## o-phase HfO2(100) on an amorphous SiO2 layer, added O atom (bonded to 2 Si at 1.60 to 1.66 Å with an angle of 130°; 4.1 Å into the amorphous SiO2 from the interface) at interstitial O (charge -2; 4.1 Å into the amorphous SiO2 from the interface) in a stack
PBEsol ΔSCF on HSE06 geometries results
remark: atoms' shifts narrowly missed their lab check; one small model of the interface; atoms move off their sites; includes this model's interface dipole; not converged with the cell's size
core-level O 1s binding-energy shift (relative to the mean line inside the orthorhombic HfO2 without the defect): 0.14 eV
initial-state part of the O 1s shift (relative to the mean line inside the orthorhombic HfO2 without the defect): -1.42 eV

## non-crystalline InGaZnO4 formed by cooling at 3 kelvin per picosecond, O atom (of a hydroxyl; neighbours Zn at 2.00 Å (which has 5 O), Zn at 2.05 Å (4 O), In at 2.21 Å (5 O); H at 1.001 Å; 1.0 Å from the defect) at interstitial H (charge +1; as a hydroxyl; nearest metals Zn at 2.4 Å, Zn at 2.4 Å, In at 2.5 Å, Ga at 2.6 Å and Ga at 2.9 Å)
r²SCAN ΔSCF results
remark: a learned potential made the glass; includes a lasting rearrangement of the glass; without the cell's charged background, about 0.2 eV higher per unit of positive charge
XPS chemical shift ΔE_b of the O 1s level relative to its mean in the defect-free film: 1.31 eV

## cubic yttrium oxide (Ia-3), nitrogen substituting for oxygen neighboring an oxygen vacancy, charge -1, atom: O with 4 Y at 2.25 to 2.29 Å, 3.2 Å from the defect
HSE06 ΔSCF on r²SCAN geometries results
remark: such values missed their lab check
O 1s BE shift vs. pristine crystal: -0.36 eV

## GaN(0001) with an overlayer of Al2O3, O atom (bonded to 1 Al at 1.78 Å and 1 Ga at 1.85 Å with an angle of 121°; 0.9 Å into the amorphous Al2O3 from the interface at the Ga face (0001) of GaN) in a stack
HSE06 ΔSCF results
remark: atoms' shifts narrowly missed their lab check; one small model of the interface; the glass has partly ordered
O 1s core-level shift with respect to the mean binding energy in the a-Al2O3 interior: -1.48 eV

## bare W(110) slab, O atom (in OH; bonded to H, and to 2 W of the surface) of reacted MeSO3H (split into CH3O2S (on W) and OH (on W)), 0.88 nm⁻² coverage
RPBE ΔSCF on r²SCAN+rVV10 geometries results
remark: not checked against measurements; other products may be lower
core-level O 1s binding-energy shift (relative to O bonded to H and S in gaseous MeSO3H, after adding the adsorbate-free surface's work function): -3.90 eV

## β-Ga2O3 (C2/m), Bi on Ga's site, charge +2, on the Ga site with 6 O at 1.94 to 2.07 Å, atom: O with 3 Ga at 1.92 to 2.16 Å and 1 Bi at 2.14 Å, 2.1 Å from the defect
r²SCAN ΔSCF results
remark: such values missed their lab check
O 1s XPS chemical shift vs. the equivalent site in the defect-free crystal: 1.15 eV
O 1s core-level shift with respect to the site-averaged pristine bulk value: 1.25 eV
initial-state term of ΔE_B(O 1s) (defective minus perfect crystal, same site): 1.52 eV
screening contribution to the O 1s binding-energy shift with respect to the corresponding site in the pristine crystal: -0.37 eV

## CoSi2(111) (bare, Si-Co-Si termination), O atom (in C4CoO4; bonded to C, and to Si of the surface) of reacted Co2(CO)8 (split into 2 × C4CoO4 (on Co and Si)), 0.91 nm⁻² coverage
RPBE ΔSCF on r²SCAN+rVV10 geometries results
remark: not checked against measurements; other products may be lower
ΔE_B(O 1s) vs. the mean for inequivalent C-bound O in Co2(CO)8(g) after adding the work function Φ of the adsorbate-free surface: -2.36 eV

## a-HfO2/a-InGaZnO4 stack, O atom (bonded to 1 Zn at 2.01 Å, 1 In at 2.06 Å and 2 Hf at 2.23 to 2.58 Å; 0.5 Å into the amorphous InGaZnO4 from the interface) in a stack
HSE06 ΔSCF results
remark: atoms' shifts narrowly missed their lab check; one small model of the interface
O 1s core-level shift with respect to the mean binding energy in the a-InGaZnO4 interior: -0.73 eV

## amorphous Al2O3 on amorphous InGaZnO4, O atom (bonded to 3 Al at 1.77 to 1.82 Å; 1.4 Å into the amorphous Al2O3 from the interface) in a stack
r²SCAN ΔSCF on HSE06 geometries results
remark: atoms' shifts narrowly missed their lab check; one small model of the interface; the band offset between the layers probably has the wrong sign
O 1s core-level shift with respect to the mean binding energy in the a-InGaZnO4 interior: 1.30 eV

## bixbyite In2O3 (Ia-3), vanadium (V, which isn't a vacancy) on In's site, charge +2, on the In site with 6 O at 2.13 to 2.23 Å, atom: O with 1 V at 1.80 Å and 3 In at 2.36 to 2.38 Å, 1.8 Å from the defect
HSE06 ΔSCF on r²SCAN geometries results
remark: such values missed their lab check
O 1s BE shift vs. pristine crystal: 1.18 eV

## SiO2 on (001) silicon (model 3), O atom (bonded to 2 Si at 1.62 to 1.64 Å with an angle of 132°; 3.9 Å from the defect's centre; 1.7 Å into the Si from the interface) at a regular Si-Si bond with added H (charge -1; 0.5 Å into the Si from the interface) in a stack
r²SCAN ΔSCF on HSE06 geometries results
remark: atoms' shifts narrowly missed their lab check; one small model of the interface; the passivant doesn't stay bonded at the defect; the named bond stays whole, and another breaks; includes this model's interface dipole
O 1s XPS peak shift toward higher binding energy from the average position inside the amorphous SiO2 before the defect is introduced: -1.89 eV

## amorphous InZnO_x (In/Zn = 1/3), O atom (neighbours Zn at 1.98 Å (which has 4 O), In at 2.12 Å (5 O), In at 2.13 Å (5 O), In at 2.31 Å (6 O)), defect-free quenched configuration #2
r²SCAN ΔSCF results
remark: not checked against measurements; a learned potential made the glass
XPS chemical shift ΔE_b of the O 1s level relative to its mean in the defect-free film: -0.32 eV

## H_fcc/Ru(0001) at θ_H = 1, O atom (in HO2; bonded to H and O, and to Ru of the surface) of reacted O2 (turned into HO2 (with H from the slab, on Ru)), 0.99 nm⁻² coverage
PBEsol ΔSCF on r²SCAN+rVV10 geometries results
remark: not checked against measurements; other products may be lower
ΔE_B(O 1s) relative to O bound to 2 H in H2O(g), with the adsorbate-free work function φ added to the Fermi-referenced E_B: -2.62 eV

## HfO2 film on the Si(001) substrate, O atom (bonded to 2 Si at 1.64 Å with an angle of 157°; 1.6 Å from the defect's centre; 0.2 Å into the Si from the interface) at a Si dangling bond (backed by two Si and one O) (charge 0; spin moment 1 μB; 0.6 Å into the Si from the interface) in a stack
HSE06 ΔSCF results
remark: atoms' shifts narrowly missed their lab check; one small model of the interface; the mean of any spin-split line
XPS binding-energy shift of O 1s from the same atom's defect-free value: -0.10 eV

## a-Al2O3 between two TiN(001) contacts (5.2 extra O/nm²), added O atom (bonded to 1 Al at 1.87 Å and 2 Ti at 1.88 to 2.10 Å; 2.1 Å into the amorphous Al2O3 from the electrode's outer plane) at interstitial O (2.1 Å into the amorphous Al2O3 from the electrode's outer plane) in a stack
PBEsol ΔSCF on r²SCAN geometries results
remark: atoms' shifts narrowly missed their lab check; one small model of the interface; the stack has a lower, rebuilt form; includes a wider rearrangement of the stack; atoms move off their sites; the shift's zero is unsure by a few tenths of an eV
E_B(O 1s) − ⟨E_B⟩(O 1s in defect-free amorphous Al2O3, 3–5.5 Å from the metal): 0.02 eV
frozen-orbital (initial-state) contribution to the O 1s BE shift relative to the mean line of defect-free amorphous Al2O3 at 3–5.5 Å from the metal: 1.22 eV
O 1s ΔBE, final-state part (ref. mean line 3–5.5 Å from the metal in defect-free a-Al2O3): -1.20 eV

## zincblende Si0.5Ge0.5 (F-43m), phosphorus substituting for germanium neighboring an interstitial oxygen atom, an ordered alloy, charge +1, atom: O with 1 Si at 1.60 Å and 1 Ge at 1.81 Å, part of the defect
PBEsol ΔSCF on r²SCAN geometries results
remark: such values missed their lab check; one k-point can split like atoms by about 0.3 eV
O 1s core-level shift with respect to the oxygen interstitial in the 0 charge state: 0.43 eV